DFT results

| formula | symmetry | theory | elastic shear modulus [GPa] | elastic modulus [GPa] |
|---|---|---|---|---|
| La2MgIrO6 | P21/c, No. 14 | r2SCAN | 66 | 174 |
| double perovskite NaLa2OsO6 | - | r2SCAN | 55 | 142 |